PET-MAD-S 1.6+D3(BJ) (machine-learned potential) run on Bi2SSeTe (R3m) finished: volume per atom = 29.4 Å³ per atom
PBEsol run on Bi2Se3 (bismuth triselenide), ultrathin sheet finished: formation enthalpy = -0.36 eV atom⁻¹
SevenNet-l3i5 (machine-learned potential) run on MnCoB8 (P2/m), +1.5% biaxial strain in the (001) plane finished: volume per atom = 7.5 Å³ per atom
MACE-MPA-0 (machine-learned potential) run on ordered Cd0.5Hg0.5S (R3m) finished: volume per atom = 26.7 Å³ per atom
LDA run on 2H-SiC (P63mc) finished: formation enthalpy = -0.25 eV atom⁻¹ [lab value: SiC (β, cubic, F-43m): formation enthalpy = -65.3 kJ/mol (298 K)]
PBE run on rock-salt ZrB (Fm-3m) finished: elastic stiffness coefficient c44 = 55.00 GPa, direction-averaged Drude plasma frequency = 6.706 eV, direction-averaged ρλ = 7.279 10⁻¹⁶ Ω m², ν (Hill average) = 0.279, longitudinal sound velocity v_l (polycrystalline) = 6.879 km/s, polycrystalline transverse sound velocity = 3.810 km/s
HSE06@PBE run on antifluorite potassium selenide, +3% biaxial strain in the (001) plane finished: calculated band gap E_g = 2.89 eV
Stillinger-Weber (force field) run on HgZnSeTe (P3m1) (remark: without LO-TO splitting) finished: highest optical phonon frequency at Γ = 291 cm⁻¹